Simulation summary

| compound | case | functional | remark | result |
|---|---|---|---|---|
| bare NiAl(110) surface | C atom (bonded to H, 2 C and Hf; one of 5 alike) of intact adsorbed HfCp(NMe2)3, coverage 1.08 per nm² | PBEsol ΔSCF on r2SCAN+rVV10 geometries | not checked against measurements; the hole is probably overscreened in this small cell; a charge-transfer final state, so the main line may lie higher | core-level C 1s binding-energy shift (relative to C bonded to H, 2 C and Hf in gaseous HfCp(NMe2)3, after adding the adsorbate-free surface's work function) 0.28 eV |
| (101) surface of α-cristobalite SiO2 with a single-silanol density of 4.9 nm⁻² | C atom (in C2H5Cl3W; bonded to 3 H and C) of the adsorbed product of the step O-WCl4* + BEt3 → O-WEtCl3* + BEt2Cl (earlier: WCl5 binds at O-H and loses Cl as HCl), coverage 0.61 per nm² | PBEsol ΔSCF on r2SCAN+rVV10 geometries | not checked against measurements; the product may have lower forms | core-level C 1s binding-energy shift (relative to C bonded to 3 H and C in gaseous BEt3) -0.16 eV |
| hydroxylated monoclinic ZrO2(-111) surface (4.5 bridging OH/nm²) | C atom (bonded to 3 H and N; C-N 1.45 Å) of intact adsorbed Zr(NMe2)4, coverage 0.75 per nm² | PBEsol ΔSCF on r2SCAN+rVV10 geometries | not checked against measurements; a bond of the surface opens | carbon 1s core-level binding-energy shift relative to gas-phase TDMAZ C bonded to 3 H and N, averaged over 8 atoms -0.33 eV |
| clean (111) surface of iridium | C atom (in C2CoNO3; bonded to O and Co, and to Ir of the surface) of reacted Co(CO)3(NO) (split into C2CoNO3 (on Ir) and CO (on Ir)), coverage 0.98 per nm² | RPBE ΔSCF on r2SCAN+rVV10 geometries | not checked against measurements; other products may be lower | C 1s BE shift (adsorbate-free surface WF added, ref. C bound to O and Co in Co(CO)3(NO) gas) -2.70 eV |
| bare GaAs(110) surface | C atom (in C6H18N3Ti; bonded to 3 H and N; one of 6 alike) of the adsorbed product of the step Ti(NMe2)4 → Ti(NMe2)3* + NMe2*, coverage 0.74 per nm² | HSE06 ΔSCF on r2SCAN+rVV10 geometries | not checked against measurements; the product may have lower forms | ΔBE(C 1s) referenced to C with 3 H neighbors and one N neighbor in gaseous Ti(NMe2)4, 8-atom average -0.02 eV |
| OH-terminated AlN(0001) with H2O replacing OH on one in four of the top Al atoms | C atom (in C8H26HfN4; bonded to 3 H and N; one of 8 alike) of reacted Hf(NMe2)4 (turned into C8H26HfN4 (with H2 from the slab, on O)), coverage 1.00 per nm² | r2SCAN ΔSCF on r2SCAN+rVV10 geometries | not checked against measurements; the slab has an unscreened polarization field; the surface is metastable, as it has a lower form; other products may be lower | core-level C 1s binding-energy shift relative to C bonded to 3 H and N in gaseous Hf(NMe2)4, a mean over 8 such atoms 0.64 eV; initial-state part of the C 1s shift relative to C bonded to 3 H and N in gaseous Hf(NMe2)4, a mean over 8 such atoms 1.49 eV; screening contribution to the C 1s CLS relative to gas-phase TDMAHf (C bonded to 3 H and N, averaged over 8 such atoms) -0.85 eV |
| clean (111) surface of aluminum | C atom (in CH3; bonded to 3 H, and to Al of the surface) of the adsorbed product of the step GaMe3 → GaMe2* + Me*, coverage 0.91 per nm² | PBEsol ΔSCF on r2SCAN+rVV10 geometries | not checked against measurements; the product may have lower forms | chemical shift ΔE_b of the C 1s core level, vacuum-referenced by adding the adsorbate-free surface's work function, relative to C bound to 3 H and Ga in an isolated Ga(CH3)3 molecule -2.37 eV |
| hydroxylated anatase TiO2(001) surface (4.7 terminal OH/nm²) | C atom (bonded to 2 H, C and Si) of intact adsorbed Si(nPr)Cl3, coverage 0.78 per nm² | r2SCAN ΔSCF on r2SCAN+rVV10 geometries | not checked against measurements; the real surface's full reconstruction is left out | core-level C 1s binding-energy shift (relative to C bonded to 2 H, C and Si in gaseous Si(nPr)Cl3) -1.14 eV; initial-state part of the C 1s shift (relative to C bonded to 2 H, C and Si in gaseous Si(nPr)Cl3) 0.06 eV; final-state (screening) part of the C 1s shift (relative to C bonded to 2 H, C and Si in gaseous Si(nPr)Cl3) -1.20 eV |
| hydroxylated monoclinic HfO2(001) surface (7.6 bridging OH/nm²) | C atom (in C12H29N3Ta; bonded to 3 H and C; one of 7 alike) of the adsorbed product of the step O-H* + Ta(NtBu)(NEt2)3 → O-Ta(NtBu)(NEt2)2* + HNEt2, coverage 0.95 per nm² | r2SCAN ΔSCF on r2SCAN+rVV10 geometries | not checked against measurements; the product may have lower forms | core-level C 1s binding-energy shift (relative to C bonded to 3 H and C in gaseous Ta(NtBu)(NEt2)3, C-C 1.53 Å) -0.14 eV; initial-state part of the C 1s shift (relative to C bonded to 3 H and C in gaseous Ta(NtBu)(NEt2)3, C-C 1.53 Å) 0.68 eV; final-state (screening) part of the C 1s shift (relative to C bonded to 3 H and C in gaseous Ta(NtBu)(NEt2)3, C-C 1.53 Å) -0.82 eV |
| hydroxylated wurtzite ZnO(0001) with a bridging OH density of 5.6 × 10¹⁴ cm⁻² | C atom (bonded to 3 H and C; one of 2 alike) of intact adsorbed iPrOH, coverage 0.92 per nm² | r2SCAN ΔSCF on r2SCAN+rVV10 geometries | not checked against measurements; the slab has an unscreened polarization field; at best metastable, as a reacted form is lower; a bond of the surface opens | C 1s chemical shift with respect to C bonded to 3 H and C in isopropyl alcohol vapor, averaged over 2 atoms -1.82 eV; initial-state part of the C 1s shift (relative to C bonded to 3 H and C in gaseous iPrOH, a mean over 2 such atoms) -0.68 eV; final-state (screening) part of the C 1s shift (relative to C bonded to 3 H and C in gaseous iPrOH, a mean over 2 such atoms) -1.14 eV |
| bare hexagonal La2O3(0001) | C atom (in C3H9Si; bonded to 3 H and Si; one of 3 alike) of reacted SiHMe3 (split into C3H9Si (on O) and H (on La)), coverage 0.83 per nm² | r2SCAN ΔSCF on r2SCAN+rVV10 geometries | not checked against measurements; other products may be lower; a little less sure, as it converged slowly | core-level C 1s binding-energy shift (relative to C bonded to 3 H and Si in gaseous SiHMe3) -1.00 eV; final-state (screening) part of the C 1s shift (relative to C bonded to 3 H and Si in gaseous SiHMe3) -1.19 eV |
| a-Ta2O5 functionalized with OH at 4.7 groups/nm² | C atom (in C4H12N2Ti; bonded to 3 H and N; one of 4 alike) of the adsorbed product of the step O-H* + O-Ti(NMe2)3* → (O)2Ti(NMe2)2* + HNMe2 (earlier: Ti(NMe2)4 binds at O-H and loses NMe2 as HNMe2), coverage 0.79 per nm² | r2SCAN ΔSCF on r2SCAN+rVV10 geometries | not checked against measurements; one small patch, and a learned potential made the glass; the surface is metastable, as it has a lower form; the product may have lower forms | ΔBE(C 1s) referenced to C with 3 H neighbors and one N neighbor in gaseous Ti(NMe2)4, 8-atom average -0.84 eV; initial-state part of the C 1s shift (relative to C bonded to 3 H and N in gaseous Ti(NMe2)4, a mean over 8 such atoms) 0.09 eV; final-state (screening) part of the C 1s shift (relative to C bonded to 3 H and N in gaseous Ti(NMe2)4, a mean over 8 such atoms) -0.93 eV |
| gaseous 1,1-dimethylhydrazine (Me2NNH2) | C atom (bonded to 3 H and N; one of 2 alike), isolated molecule | all-electron r2SCAN ΔSCF on r2SCAN+rVV10 geometries | - | carbon 1s core-electron binding energy shift (ΔCEBE) from C bonded to 4 H in gaseous CH4 0.41 eV |
| amorphous Si2N2O with 1.7 NH2, 3.4 OH and 3.4 NH per nm² | C atom (bonded to 3 H and Al; one of 2 alike) of intact adsorbed AlMe2Cl, coverage 0.85 per nm² | HSE06 ΔSCF on r2SCAN+rVV10 geometries | not checked against measurements; one small patch, and a learned potential made the glass; the surface is metastable, as it has a lower form | ΔE_B(C 1s) relative to gaseous Me2AlCl (reference C bound to 3 H and Al) -1.96 eV |
| bare β-Ga2O3(010) | C atom (bonded to H and 2 C) of intact adsorbed hexafluoroacetylacetone (enol), coverage 0.73 per nm² | PBEsol ΔSCF on r2SCAN+rVV10 geometries | not checked against measurements; the surface is metastable, as it has a lower form; at best metastable, as a reacted form is lower; a bond of the surface opens | chemical shift ΔE_b of the C 1s binding energy relative to the C site bonded to H and 2 C in gas-phase hfacH -1.02 eV |
| clean (111) surface of copper | C atom (bonded to H, 2 C and Ir; one of 5 alike) of intact adsorbed (1,3-cyclohexadiene)(methylcyclopentadienyl)iridium, coverage 0.67 per nm² | RPBE ΔSCF on r2SCAN+rVV10 geometries | not checked against measurements; partly dissociated, with a bond stretched by over 18% | core-level C 1s binding-energy shift (relative to C bonded to H, 2 C and Ir in gaseous Ir(MeCp)(chd), a mean over 5 such atoms, after adding the adsorbate-free surface's work function) -0.93 eV |
| 4H-silicon carbide | Fe interstitial (Fe(i)), 4H polytype, charge -2, atom: C with 4 Si at 1.78 to 1.95 Å and 1 Fe at 2.03 Å, 2.0 Å from the defect | HSE06 ΔSCF on r2SCAN geometries | such values missed their lab check | C 1s BE shift referenced to the same crystallographic site in the pristine host -0.99 eV; C 1s XPS chemical shift vs. the mean of all carbon sites in the defect-free crystal -1.02 eV |
| a-Si3N4 with 4.3 NH2 sites and 4.3 NH sites per nm² of surface | C atom (in a molecule with no bond to the surface; bonded to 3 H and Si; one of 6 alike) of intact adsorbed SiMe3(NHSiMe3), coverage 0.86 per nm² | r2SCAN ΔSCF on r2SCAN+rVV10 geometries | not checked against measurements; one small patch, and a learned potential made the glass; the surface is metastable, as it has a lower form | core-level C 1s binding-energy shift (relative to C bonded to 3 H and Si in gaseous SiMe3(NHSiMe3)) -1.32 eV; initial-state part of the C 1s shift (relative to C bonded to 3 H and Si in gaseous SiMe3(NHSiMe3)) -0.55 eV; final-state (screening) part of the C 1s shift (relative to C bonded to 3 H and Si in gaseous SiMe3(NHSiMe3)) -0.77 eV |
| hydroxylated α-Al2O3(0001), with 15.3 bridging OH per nm² | C atom (in C6H14AlO2; bonded to H, O and 2 C; one of 2 alike) of the adsorbed product of the step O-H* + Al(OiPr)3 → O-Al(OiPr)2* + iPrOH, coverage 0.73 per nm² | r2SCAN ΔSCF on r2SCAN+rVV10 geometries | not checked against measurements; the product may have lower forms | core-level C 1s binding-energy shift (relative to C bonded to H, O and 2 C in gaseous Al(OiPr)3) -1.74 eV; initial-state part of the C 1s shift (relative to C bonded to H, O and 2 C in gaseous Al(OiPr)3) -0.94 eV; final-state (screening) part of the C 1s shift (relative to C bonded to H, O and 2 C in gaseous Al(OiPr)3) -0.80 eV |
| SiO2 on the polar faces of 4H-SiC | C atom (bonded to 1 H at 1.08 Å and 3 Si at 1.85 to 1.86 Å; bonded to the added H; 3.9 Å into the 4H-SiC from the interface at the Si face (0001) of 4H-SiC) at a Si vacancy with added 3 H (charge -1; 3.4 Å into the 4H-SiC from the interface at the Si face (0001) of 4H-SiC) in a stack | HSE06 ΔSCF | atoms' shifts narrowly missed their lab check; one small model of the interface | C 1s XPS chemical shift from the mean binding energy in the defect-free 4H-SiC interior -0.54 eV |
| amorphous InGaZnO4 with 6.9 OH per nm² | C atom (bonded to 2 H, N and C) of intact adsorbed (3-dimethylaminopropyl)dimethylindium, coverage 0.86 per nm² | r2SCAN ΔSCF on r2SCAN+rVV10 geometries | not checked against measurements; one small patch, and a learned potential made the glass; the surface is metastable, as it has a lower form; partly dissociated, with a bond stretched by over 18%; a bond of the surface opens | core-level C 1s binding-energy shift (relative to C bonded to 2 H, N and C in gaseous InMe2(dmp)) -1.05 eV; initial-state part of the C 1s shift (relative to C bonded to 2 H, N and C in gaseous InMe2(dmp)) -0.04 eV; final-state (screening) part of the C 1s shift (relative to C bonded to 2 H, N and C in gaseous InMe2(dmp)) -1.01 eV |
| bare TiN(100) | C atom (in C4H12HfN2; bonded to 3 H and N; C-N 1.44 Å) of the adsorbed product of the step Hf(NMe2)3* → Hf(NMe2)2* + NMe2* (earlier: Hf(NMe2)4 dissociates at its bond to NMe2), coverage 0.86 per nm² | r2SCAN ΔSCF on r2SCAN+rVV10 geometries | not checked against measurements; the program warned about the relaxation's electronic state; the product may have lower forms; the hole is probably overscreened in this small cell | core-level C 1s binding-energy shift (relative to C bonded to 3 H and N in gaseous Hf(NMe2)4, a mean over 8 such atoms, after adding the adsorbate-free surface's work function) -1.81 eV; final-state (screening) part of the C 1s shift (relative to C bonded to 3 H and N in gaseous Hf(NMe2)4, a mean over 8 such atoms, after adding the adsorbate-free surface's work function) -1.61 eV |
| bare Ru(0001) | C atom (bonded to 3 H and Si) of intact adsorbed SiMeCl3, coverage 0.99 per nm² | RPBE ΔSCF on r2SCAN+rVV10 geometries | not checked against measurements; at best metastable, as a reacted form is lower | core-level C 1s binding-energy shift (relative to C bonded to 3 H and Si in gaseous SiMeCl3, after adding the adsorbate-free surface's work function) -1.22 eV |
| bare Ge(100), with buckled dimers (p(2×2)) | C atom (bonded to 3 H and Al, and to Ge of the surface) of intact adsorbed AlMe3, coverage 0.78 per nm² | r2SCAN ΔSCF on r2SCAN+rVV10 geometries | not checked against measurements; at best metastable, as a reacted form is lower | C 1s binding energy shift relative to C bonded to 3 H and Al in gas-phase trimethylaluminum -0.13 eV; initial-state C 1s binding-energy shift vs. C bound to 3 H and Al in gas-phase trimethylaluminum 2.42 eV; C 1s CLS final-state contribution (ref. C bonded to 3 H and Al, gaseous TMA) -2.55 eV |
| bare NiSi(010), in the setting Pnma, whose b is the shortest axis | C atom (bonded to 3 H and C; 2.9 Å above the adsorbate-free surface's top heavy atom; one of 2 alike) of intact adsorbed SiH2(NEt2)2, coverage 0.44 per nm² | PBEsol ΔSCF on r2SCAN+rVV10 geometries | not checked against measurements; the thin slab distorts; the surface is metastable, as it has a lower form | core-level C 1s binding-energy shift (relative to C bonded to 3 H and C in gaseous SiH2(NEt2)2, after adding the adsorbate-free surface's work function) -0.58 eV |
| clean (111) surface of rhodium | C atom (in C6H18HfN3; bonded to 3 H and N; C-N 1.47 Å; one of 5 alike) of the adsorbed product of the step Hf(NMe2)4 → Hf(NMe2)3* + NMe2*, coverage 1.01 per nm² | RPBE ΔSCF on r2SCAN+rVV10 geometries | not checked against measurements; the product may have lower forms | core-level C 1s binding-energy shift (relative to C bonded to 3 H and N in gaseous Hf(NMe2)4, a mean over 8 such atoms, after adding the adsorbate-free surface's work function) -0.55 eV |
| bare W(110) | C atom (bonded to 3 H and Pt; one of 2 alike) of intact adsorbed Pt(MeCp)Me3, coverage 0.88 per nm² | RPBE ΔSCF on r2SCAN+rVV10 geometries | not checked against measurements; partly dissociated, with a bond stretched by over 18%; at best metastable, as a reacted form is lower | C 1s BE shift (adsorbate-free surface WF added, ref. C bonded to 3 H and Pt in MeCpPtMe3 gas) -1.40 eV |
| Cl-terminated Si0.5Ge0.5(100)-(2×1) (one Cl per dimer atom) | C atom (in C4H10Al; bonded to 3 H and C; one of 2 alike) of reacted AlEt3 (split into C4H10AlCl (with Cl from the slab, with no bond to the surface) and C2H5 (on Si)), coverage 0.82 per nm² | r2SCAN ΔSCF on r2SCAN+rVV10 geometries | not checked against measurements; one random arrangement of the alloy; other products may be lower | C 1s binding energy shift relative to C bonded to 3 H and C in gas-phase AlEt3 -1.19 eV; carbon 1s initial-state core-level shift relative to C bonded to 3 H and C in gaseous AlEt3 0.03 eV; core-hole screening (final-state) term of the C 1s shift relative to C bonded to 3 H and C in gaseous triethylaluminium -1.22 eV |
| clean (0001) surface of titanium | C atom (in C2H3O; bonded to O and C, and to 3 Ti of the surface) of reacted acetic acid (split into C2H3O (on Ti) and OH (on Ti)), coverage 0.84 per nm² | PBEsol ΔSCF on r2SCAN+rVV10 geometries | not checked against measurements; other products may be lower | vacuum-referenced C 1s binding-energy shift (work function of the adsorbate-free surface added) vs. gas-phase AcOH (C bonded to 2 O and C) -6.03 eV |
| bare Mo(110) | C atom (in C5H4; bonded to H and 2 C, and to 2 Mo of the surface; one of 2 alike) of the adsorbed product of the step C5H5* → C5H4* + H* (earlier: Cp is adsorbed alone), coverage 0.89 per nm² | PBEsol ΔSCF on r2SCAN+rVV10 geometries | not checked against measurements; the product may have lower forms | core-level C 1s binding-energy shift (relative to C bonded to H and 2 C in gaseous CpH, C-C 1.35 to 1.46 Å, after adding the adsorbate-free surface's work function) -0.91 eV |
| OH/H-terminated Si(100)-(2×1) (one of each per dimer, all OH on the same side of the dimer row) | C atom (in C3HCoNO4; bonded to O and Co; one of 3 alike) of reacted Co(CO)3(NO) (turned into C3HCoNO4 (with H from the slab, on Si)), coverage 0.85 per nm² | r2SCAN ΔSCF on r2SCAN+rVV10 geometries | not checked against measurements; the surface is metastable, as it has a lower form; other products may be lower; less sure, as electrons probably drifted into a level that the hole pulls down | C 1s CLS vs. gaseous Co(CO)3(NO) (C site bonded to O and Co) -2.48 eV; C 1s CLS final-state component relative to gas-phase Co(CO)3(NO) C bound to O and Co -1.78 eV |
| bare CoSi2(111), ending in a Si-Co-Si trilayer | C atom (in a molecule with no bond to the surface; bonded to 3 H and C; one of 3 alike) of intact adsorbed GaEt3, coverage 0.91 per nm² | RPBE ΔSCF on r2SCAN+rVV10 geometries | not checked against measurements; at best metastable, as a reacted form is lower | ΔBE (C 1s, adsorbate-free surface WF added) vs. C bonded to 3 H and C in TEGa gas -1.69 eV |